{"formula": "PdNiF6", "sg": "R-3, rhombohedral", "case": "applied [0001]–[11-20] shear of +1.5%", "xc": "DFT-PBEsol", "net spin moment [μB per atom]": 0.2, "measured": "unstrained PdNiF6 (LiSbF6 type, R-3): saturation moment per atom = 0.177 μB (4.2 K, magnetization vs 1/H)"}
{"formula": "wolframite-type InVO4", "case": "(100) in-plane biaxial strain of +0.75%", "xc": "HSE12s", "calculated energy gap [eV]": 3.3}
{"formula": "MgBeSe2", "sg": "Cm", "xc": "rev-vdW-DF2", "calculated direct gap Eg,dir [eV]": 2.845}
{"formula": "TaAu", "sg": "P4/nmm, tetragonal", "xc": "LAK", "atomic volume [A^3/atom]": 18}
{"formula": "SnSi3", "sg": "Cmcm, orthorhombic", "case": "under biaxial strain of -2.25% in the (100) plane, other dimensions fixed", "xc": "WC", "calculated energy gap [eV]": 0.0}
{"formula": "BaIn2Te2Se2", "sg": "C2, monoclinic", "xc": "r2SCAN+SOC", "calculated energy gap [eV]": 1.7}
{"formula": "WGeSi", "sg": "F222, orthorhombic", "xc": "HISS", "calculated energy gap [eV]": 0.0}
{"formula": "Ca2Ag3In", "sg": "Cm, monoclinic", "xc": "DFT-HSE06", "calculated energy gap [eV]": 0.0}
{"formula": "Rb2K2BeAsP", "sg": "R3m, rhombohedral", "case": "uniaxially strained by -3% along [11-20]", "xc": "DFT-PBEsol", "atomic volume [A^3/atom]": 34}
{"formula": "Ga4As3Sb", "sg": "R3m, rhombohedral", "xc": "MS-B86bl", "atomic volume [A^3/atom]": 25}
{"formula": "PbSi4GeC4", "sg": "Cm, monoclinic", "xc": "N12", "DOS near EF (about ±0.2 eV) [states/eV per atom]": 0.141}
{"formula": "PbSbO2F", "sg": "P21/m, monoclinic", "xc": "DFT (LDA)", "remark": "doubtful: it includes the strain energy of another functional's geometry", "E_f [eV atom⁻¹]": -1.9}
{"formula": "RuGa2", "sg": "Fddd, orthorhombic", "xc": "WC", "remark": "doubtful: the gap is so narrow that the bands may be crossed or inverted", "calculated direct gap Eg,dir [eV]": 0.948}
{"formula": "BaRuGa3", "sg": "I4mm, tetragonal", "xc": "DFT-PBEsol", "DOS near EF (about ±0.2 eV) [states/eV per atom]": 0.593, "VRH shear modulus G [GPa]": 22.80, "E_Hill [GPa]": 59.75, "single-crystal elastic constant C11 [GPa]": 147.8, "single-crystal elastic constant C12 [GPa]": 19.87, "single-crystal elastic constant C13 [GPa]": 33.65}
{"formula": "Cu5Au", "sg": "C2/m, monoclinic", "case": "in the unit cell of Cu5In", "xc": "DFT-PBEsol", "min. optical phonon freq. at Γ (imag. as negative) [cm⁻¹]": 84.83}
{"formula": "SrCaO4", "sg": "C2", "case": "-1.5% biaxial strain in the (001) plane", "xc": "DFT-r2SCAN", "remark": "without LO-TO splitting", "ω_max(Γ) [cm⁻¹]": 900}
{"formula": "HgGaAlTe3Se", "sg": "P1, triclinic", "xc": "DFT-PBEsol", "atomic volume [A^3/atom]": 30}
{"formula": "In2Te", "sg": "C2/m, monoclinic", "case": "(001) in-plane biaxial strain of -4.5%", "xc": "DFT-PBEsol", "min. optical phonon freq. at Γ (imag. as negative) [cm⁻¹]": 22.68}
{"formula": "RbLiZnS2", "sg": "C2/c, monoclinic", "xc": "DFT-PBEsol", "⟨ε∞⟩": 4.457, "directionally averaged long-wavelength refractive index": 2.111}
{"formula": "VCr3", "sg": "Immm", "xc": "MACE-MPA-0 (machine-learned potential)", "remark": "without LO-TO splitting", "ω_max(Γ) [cm⁻¹]": 341}
{"formula": "Ti4Cu3Hg", "sg": "I4/mmm", "xc": "BEEF-vdW", "calculated energy gap [eV]": 0.0}
{"formula": "HfSSe", "sg": "P3m1, trigonal", "case": "(0001) in-plane biaxial strain of -1%", "xc": "HSE06+D3(BJ)", "atomic volume [A^3/atom]": 22}
{"formula": "KTl2TaO4", "sg": "Cm, monoclinic", "case": "(001) in-plane biaxial strain of -0.5%", "xc": "DFT-r2SCAN", "remark": "without LO-TO splitting", "ω_max(Γ) [cm⁻¹]": 849}
{"formula": "Cs2H6GeO6", "sg": "R-3", "xc": "SevenNet-l3i5 (machine-learned potential)", "remark": "doubtful: it relaxed to a cell whose proportions differ from the given one's by over 8%; without LO-TO splitting", "ω_max(Γ) [cm⁻¹]": 3655}